When gaseous HfF4(AsH3) (name: (arsine)tetrafluorohafnium) is calculated with ωB97X-D3(BJ), the zero-point energy is 0.887 eV.
When gaseous SiH(NsBu2) (name: (di-sec-butylamido)hydridosilicon) is calculated with ωB97X-D3(BJ), the zero-point energy is 7.147 eV.
We ran ωB97X-D3(BJ) on gaseous Cu(OH)2⁺ (triplet, cation of: dihydroxocopper) and found that its zero-point energy is 0.629 eV, its lowest harmonic wavenumber is 99 cm-1 and its highest harmonic wavenumber is 3717 cm-1.
When gaseous MoOCl(NMe2) (name: chloro(dimethylamido)oxomolybdenum) is calculated with ωB97X-D3(BJ) (remark: a ground state's spin is unsure), the zero-point energy is 2.358 eV.
We ran ωB97X-D3(BJ) on gaseous GaHEt2 (name: diethylhydridogallium) and found that its zero-point energy is 3.711 eV.
When gaseous IrCl(OH)⁺ (singlet, cation of: chloro(hydroxo)iridium) is calculated with ωB97X-D3(BJ) (remark: a ground state's spin is unsure), the zero-point energy is 0.388 eV.
We ran ωB97X-D3(BJ) on gaseous Cu(OAc)⁻ (doublet, rearranged, anion of: (acetato)copper) and found that its zero-point energy is 1.370 eV, its lowest harmonic wavenumber is 73 cm-1 and its highest harmonic wavenumber is 3149 cm-1.
We ran ωB97X-D3(BJ) on gaseous WO2F2 (name: difluorodioxotungsten) and found that its zero-point energy is 0.303 eV, its lowest harmonic wavenumber is 187 cm-1 and its highest harmonic wavenumber is 1100 cm-1.
We ran ωB97X-D3(BJ) on gaseous CH3CF3⁺ (doublet, cation of: 1,1,1-trifluoroethane) and found that its zero-point energy is 1.345 eV, its lowest harmonic wavenumber is 170 cm-1 and its highest harmonic wavenumber is 3251 cm-1.
When gaseous Ta(SiMe3)Cl4 (name: tetrachloro(trimethylsilyl)tantalum) is calculated with ωB97X-D3(BJ), the zero-point energy is 3.214 eV.
When gaseous GaH3(NH3)⁻ (doublet, in loosely held pieces, anion of: amminetrihydridogallium) is calculated with ωB97X-D3(BJ) (remark: the ion is at best metastable), the zero-point energy is 1.446 eV, the lowest harmonic wavenumber is 76 cm-1 and the highest harmonic wavenumber is 3591 cm-1.
We ran ωB97X-D3(BJ) on gaseous BCl(NEtMe) (name: chloro(ethylmethylamido)boron) and found that its zero-point energy is 3.168 eV.